Computed values

Compound & Space group & System & Method & Remark & Work function Φ [eV] \\
\hline
Mg₄Pt₂InAl & P6̄m2, no. 187 & (112̄0) surface, slab thickness = 6.7 Å & PBEsol & - & 4.10 \\
Sc4HfAl2 & R-3m & (0001) surface, 21.8 Å film & r2SCAN+SOC & - & 2.89 \\
Mg₃La₃Ir₂Au & P6̄2m, no. 189 & (101̄0) surface, slab thickness = 6.5 Å & vdW-DF-cx & - & 2.04 \\
ScAl₂ & P6/mmm, no. 191 & (112̄0) surface, slab thickness = 6.7 Å & r2SCAN & - & 4.30 \\
SrRuPF & P4/nmm, no. 129 & (1 0 0) surface, slab thickness = 8.0 Å & r2SCAN & - & 3.51 \\
Sr₂P & R3̄m, no. 166 & (101̄1) surface, slab thickness = 11.2 Å & optB88-vdW & - & 2.45 \\
Ba2NiCu & R3m & (11-20) surface, 8.6 Å film & SOGGA & - & 2.45 \\
KVSe₂ & P6₃/mmc, no. 194 & (112̄0) surface, slab thickness = 3.5 Å & WC & doubtful: the cells may differ in a second way, such as a distortion that only some of them made, so their differences needn't come from the stated change & 3.41 \\
IrGeSe & - & (001) film, about 14 Å thick (on the ordered crystal's own axes) & LDA & - & 4.98 \\
Sr₂Pd & Pnma, no. 62 & (0 0 1) surface, slab thickness = 14.5 Å & r2SCAN+SOC & - & 2.54 \\
Zr3Ga3Al & C2/m & (001) surface, 12.6 Å film & LDA & - & 3.76 \\
MgHfZn & P4/nmm, no. 129 & (1 0 0) surface, slab thickness = 8.0 Å & r2SCAN & - & 3.50 \\